Q: What does HSE06 give for a F dopant on an O site paired with a Mg dopant on a Ti site in rutile (titanium dioxide) (charge 0, spin 1/2, about C1 symmetry, nucleus: F with 1 Mg at 2.01 Å and 2 Ti at 2.09 to 2.11 Å, part of the defect, 2.6 Å from the atom with the most spin) (remark: this charge is never the stable one; in a test radical the isotropic part was over 25% off the all-electron value)?
A: The smallest-magnitude principal value of the ¹⁹F hyperfine tensor is -6.18 MHz, the principal value of A(¹⁹F) with the second-largest magnitude is -9.63 MHz, the ¹⁹F principal hyperfine coupling constant (largest in magnitude) is -13.2 MHz and the core contribution to the ¹⁹F Fermi-contact hyperfine coupling is 0.33 MHz.

Q: What does HSE06 give for F on O's site next to Ge on Al's site in alpha-Al2O3 in R-3c (charge -1, spin 1/2, about C1 symmetry, nucleus: F with 3 Al at 1.80 to 2.02 Å, part of the defect, 2.24 Å from the atom with the most spin) (remark: this charge is never the stable one; in a test radical the isotropic part was over 25% off the all-electron value)?
A: The smallest-magnitude principal value of the ¹⁹F hyperfine tensor is -50.9 MHz, the principal value of A(¹⁹F) with the second-largest magnitude is -112 MHz, the ¹⁹F principal hyperfine coupling constant (largest in magnitude) is -133 MHz and the core contribution to the ¹⁹F Fermi-contact hyperfine coupling is -8.00 MHz.

Task: estimate the HSE06 result for a F dopant on an O site paired with a La dopant on a Zr site in HZO in Pc, No. 7 (polar orthorhombic phase, Hf and Zr in alternate (001) planes, charge +1, spin 1/2, on the O site with 2 Hf and 1 Zr at a mean 2.11 Å, about C1 symmetry, nucleus: F with 2 Hf at 2.11 to 2.19 Å and 1 La at 2.47 Å, part of the defect, 3.42 Å from the atom with the most spin) (remark: a lower, rearranged state exists; in a test radical the isotropic part was over 25% off the all-electron value).
Answer: smallest-magnitude principal value of the ¹⁹F hyperfine tensor -0.64 MHz, principal value of A(¹⁹F) with the second-largest magnitude -1.53 MHz, ¹⁹F principal hyperfine coupling constant (largest in magnitude) 2.79 MHz and core contribution to the ¹⁹F Fermi-contact hyperfine coupling -0.07 MHz

Q: What does HSE06 give for a F dopant on an O site paired with N on the O site in disilicon dinitride oxide in Cmc2₁, No. 36 (charge +1, spin 1/2, about Cs symmetry, nucleus: F with 2 Si at 1.78 to 1.79 Å, part of the defect, 3.04 Å from the atom with the most spin) (remark: in a test radical the isotropic part was over 25% off the all-electron value)?
A: The smallest-magnitude principal value of the ¹⁹F hyperfine tensor is -4.81 MHz, the principal value of A(¹⁹F) with the second-largest magnitude is -9.01 MHz, the ¹⁹F principal hyperfine coupling constant (largest in magnitude) is -10.1 MHz and the core contribution to the ¹⁹F Fermi-contact hyperfine coupling is 0.65 MHz.

Task: estimate the HSE06 result for F on O's site next to Ti on Zr's site in monoclinic ZrO2 in P21/c (charge 0, spin 1/2, on the O site with 3 Zr at a mean 2.09 Å, about C1 symmetry, nucleus: F with 1 Ti at 2.14 Å and 2 Zr at 2.18 to 2.28 Å, part of the defect, 2.14 Å from the atom with the most spin) (remark: in a test radical the isotropic part was over 25% off the all-electron value).
Answer: smallest-magnitude principal value of the ¹⁹F hyperfine tensor 13.3 MHz, principal value of A(¹⁹F) with the second-largest magnitude -16.6 MHz, ¹⁹F principal hyperfine coupling constant (largest in magnitude) -20.7 MHz and core contribution to the ¹⁹F Fermi-contact hyperfine coupling -2.99 MHz

Q: What does HSE06 give for a F dopant on an O site paired with a Ga dopant on a Mg site in magnesium oxide in Fm3̄m, No. 225 (charge +1, spin 1/2, about C4v symmetry, nucleus: F with 5 Mg at 1.95 to 2.21 Å, part of the defect, 2.55 Å from the atom with the most spin) (remark: this charge is never the stable one; in a test radical the isotropic part was over 25% off the all-electron value)?
A: The smallest-magnitude principal value of the ¹⁹F hyperfine tensor is 947 MHz, the principal value of A(¹⁹F) with the second-largest magnitude is 947 MHz, the ¹⁹F principal hyperfine coupling constant (largest in magnitude) is 1175 MHz and the core contribution to the ¹⁹F Fermi-contact hyperfine coupling is -30.6 MHz.

Q: What does HSE06 give for vanadium (V, which isn't a vacancy) on Si's site next to interstitial F in 4H-SiC in P63mc (4H polytype, charge -1, spin 1/2, on the hexagonal site of Si, about Cs symmetry, nucleus: F with 2 Si at 1.87 to 1.88 Å and 1 V at 1.89 Å, part of the defect, 1.89 Å from the atom with the most spin) (remark: a mean over unlike nuclei or directions; in a test radical the isotropic part was over 25% off the all-electron value)?
A: The smallest-magnitude principal value of the ¹⁹F hyperfine tensor is -7.72 MHz, the principal value of A(¹⁹F) with the second-largest magnitude is 9.80 MHz, the ¹⁹F principal hyperfine coupling constant (largest in magnitude) is -21.4 MHz and the core contribution to the ¹⁹F Fermi-contact hyperfine coupling is 5.29 MHz.